Computed values

[r2SCAN meta-GGA] orthorhombic Ti3O3N2 (space group #63): bulk modulus K = 198 GPa
[r2SCAN meta-GGA] orthorhombic Th4BS3 (space group #65): bulk modulus K = 113 GPa
[r2SCAN meta-GGA] tetragonal Ag5Zn4Al (space group #123): bulk modulus K = 109 GPa
[r2SCAN meta-GGA] orthorhombic Ta2NbPt3 (space group #51): bulk modulus K = 260 GPa
[DFT (PBEsol)] Mg2Ir6B (space group Fm-3m): bulk modulus K = 256 GPa
[r2SCAN meta-GGA] triclinic Y4Al4O11 (space group #1): bulk modulus K = 186 GPa
[r2SCAN meta-GGA] orthorhombic RhCuGa2 (space group #67): bulk modulus K = 168 GPa
[r2SCAN meta-GGA] monoclinic Ag2GeSeS2 (space group #9): bulk modulus K = 51 GPa
[r2SCAN meta-GGA] M'-LuTaO4: bulk modulus K = 135 GPa
[r2SCAN+rVV10] monazite-type CaSeO4: bulk modulus K = 75 GPa
[r2SCAN meta-GGA] cubic SmTh3N4 (space group #221): bulk modulus K = 181 GPa
[DFT (PBEsol)] tetragonal Ac5GeTe4 (space group #87): bulk modulus K = 56 GPa
[r2SCAN+rVV10] monoclinic N2S3O (space group #9): bulk modulus K = 12 GPa
[r2SCAN+rVV10] tetragonal AgZn2InS4 (space group #121): bulk modulus K = 72 GPa
[r2SCAN+rVV10] HfSe5 (space group Cmcm): bulk modulus K = 31 GPa
[r2SCAN meta-GGA] hexagonal Sc5P3 (space group #193): bulk modulus K = 105 GPa
[r2SCAN meta-GGA] orthorhombic CsErZnTe3 (space group #63): bulk modulus K = 21 GPa
[r2SCAN meta-GGA] hexagonal Hf6NiSn2 (space group #189): bulk modulus K = 129 GPa
[r2SCAN meta-GGA] tetragonal PrSi2 (space group #141): bulk modulus K = 84 GPa
[r2SCAN meta-GGA] Ir3Si5 (space group P21/c): bulk modulus K = 203 GPa
[r2SCAN meta-GGA] tetragonal Cu2GaAlSe4 (space group #82): bulk modulus K = 71 GPa
[r2SCAN+U] monoclinic PaVO5 (space group #15): bulk modulus K = 33 GPa
[r2SCAN meta-GGA] triclinic Co13Ir2 (space group #2): bulk modulus K = 215 GPa
[r2SCAN meta-GGA] CrB-type SrSi: bulk modulus K = 47 GPa
[r2SCAN meta-GGA] orthorhombic MgIrZn2 (space group #63): bulk modulus K = 92 GPa
[r2SCAN+rVV10] orthorhombic Sc3Ni4Ge4 (space group #71): bulk modulus K = 144 GPa
[r2SCAN meta-GGA] orthorhombic ZnSnAsP (space group #24): bulk modulus K = 68 GPa
[r2SCAN+rVV10] tetragonal BaSc2O2 (space group #139): bulk modulus K = 40 GPa
[r2SCAN meta-GGA] WAl5 (space group P6322): bulk modulus K = 140 GPa
[r2SCAN+rVV10] tetragonal MnNi6As (space group #123): bulk modulus K = 198 GPa
[r2SCAN+D4] monoclinic HfS2Cl2 (space group #12): bulk modulus K = 25 GPa
[r2SCAN+rVV10] Pt2Mo-type MoNi2 (space group Immm): bulk modulus K = 264 GPa